gas-phase dissociation acac → CH3CCHC(O)CH3 + O, parent molecule: the neutral radical of the acetylacetonato ligand | B2GP-PLYP-D3(BJ)//ωB97X-D3(BJ) (remark: not checked against measurements) | BDE at 0 K: 5.32 eV
gas-phase dissociation GeMe3Et → GeMe2Et + CH3 | ωB97M-V//ωB97X-D3(BJ) (remark: not checked against measurements) | BDE at 0 K: 3.44 eV
gas-phase SiHClI fragmenting into SiHI and atomic chlorine | ωB97M-V//ωB97X-D3(BJ) (remark: not checked against measurements) | BDE at 0 K: 3.23 eV
gas-phase dissociation Mo(NtBu)(NMe2) → Mo(NtBu) + NMe2 | ωB97M-V//ωB97X-D3(BJ) (remark: not checked against measurements; a ground state's spin is unsure) | BDE at 0 K: 3.45 eV
gas-phase dissociation PMe2(SMe) → PMe(SMe) + CH3 | CCSD(T)//ωB97X-D3(BJ) (remark: not checked against measurements) | BDE at 0 K: 2.88 eV
InCl(PH3)(g) dissociating to InCl(g) and PH3(g) | PBE0-D3(BJ)//ωB97X-D3(BJ) (remark: not checked against measurements) | BDE at 0 K: 0.22 eV
the gas-phase dissociation EtSH → C2H5 + SH, parent molecule: ethanethiol | r2SCAN-D4//ωB97X-D3(BJ) (remark: not checked against measurements) | BDE at 0 K: 2.88 eV
the gas-phase dissociation C2F4 → C2F3 + F, parent molecule: tetrafluoroethylene | ωB97M-V//ωB97X-D3(BJ) (remark: not checked against measurements) | BDE at 0 K: 5.50 eV
Pt(OAc)2(g) dissociating to Pt(OAc)(g) and OAc(g) | PBE0-D3(BJ)//ωB97X-D3(BJ) (remark: not checked against measurements) | BDE at 0 K: 4.66 eV
unimolecular gas-phase decomposition of W(N2) to W + N2 | PBE0-D3(BJ)//ωB97X-D3(BJ) (remark: not checked against measurements; includes a large, rough spin-orbit shift; a ground state's spin is unsure) | BDE at 0 K: 0.53 eV
the gas-phase dissociation Sn(SH)3 → Sn(SH)2 + SH | PBE0-D3(BJ)//ωB97X-D3(BJ) (remark: not checked against measurements) | BDE at 0 K: 1.34 eV
gas-phase BF2(NH2) fragmenting into BF(NH2) and atomic fluorine | ωB97M-V//ωB97X-D3(BJ) (remark: not checked against measurements) | BDE at 0 K: 7.35 eV
gas-phase dissociation ScCl2(OMe) → ScCl2 + OCH3 | CCSD(T)//ωB97X-D3(BJ) (remark: not checked against measurements) | BDE at 0 K: 5.51 eV
gas-phase dissociation AlMe3(SMe2) → AlMe3 + Me2S | CCSD(T)//ωB97X-D3(BJ) (remark: not checked against measurements) | BDE at 0 K: 0.73 eV
gas-phase GaHF fragmenting into GaH and atomic fluorine | B2GP-PLYP-D3(BJ)//ωB97X-D3(BJ) (remark: not checked against measurements) | BDE at 0 K: 4.06 eV
gas-phase dissociation Ti(MeCp)Br3 → TiBr3 + MeCp | ωB97M-V//ωB97X-D3(BJ) (remark: not checked against measurements) | BDE at 0 K: 3.03 eV